First-principles data

1. C40 CrSi2 [P6222], (0001) surface, 8.4 Å film: PBEsol work function φ 4.29 eV [experiment: CrSi2 (P6222): work function 3.9 eV (approximate mid-value of reported values)]
2. rhombohedral PtPd2Te6 (10-11) [No. 148], slab thickness = 11.3 Å: r2SCAN work function φ 4.92 eV
3. orthorhombic BaRhIn2 (001) [No. 63], slab thickness = 8.0 Å: PBEsol work function φ 3.67 eV
4. orthorhombic Sc2Ru3Al (100) [No. 65], slab thickness = 10.8 Å: MS-B86bl work function φ 4.18 eV
5. BaIrNiCu [R3m], (11-20) surface, 8.4 Å film: PBEsol work function φ 3.53 eV
6. rhombohedral ordered HfAs0.5P0.5 (11-20) [No. 160], slab thickness = 5.5 Å: r²SCAN+SOC work function φ 4.21 eV
7. monoclinic Rh6CoPt2 (100) [No. 12], slab thickness = 21.6 Å: r2SCAN work function φ 4.67 eV
8. trigonal Sn3Ge4C (11-20) [No. 156], slab thickness = 10.1 Å: PBEsol work function φ 4.52 eV
9. orthorhombic BaRu2Ge2 (100) [No. 70], slab thickness = 11.0 Å: HSE06 work function φ 3.81 eV
10. orthorhombic Zr5In (100) [No. 65], slab thickness = 6.6 Å: HSE12s work function φ 3.75 eV
11. tetragonal WFe2Al (110) [No. 123], slab thickness = 4.0 Å: HSE06 work function φ 4.52 eV
12. rhombohedral CsRhSe2 (11-20) [No. 160], slab thickness = 3.9 Å: MS-PBEl work function φ 2.73 eV
13. tetragonal YbNi4As2 (001) [No. 136], slab thickness = 7.4 Å: r2SCAN work function φ 4.25 eV
14. monoclinic YNiAu (001) [No. 14], slab thickness = 3.4 Å: HSE06 work function φ 3.48 eV
15. trigonal LaYZn2In2 (11-20) [No. 164], slab thickness = 7.0 Å: AM05 work function φ 3.23 eV
16. tetragonal Hf2In5 (100) [No. 127], slab thickness = 5.1 Å: PBEsol work function φ 4.24 eV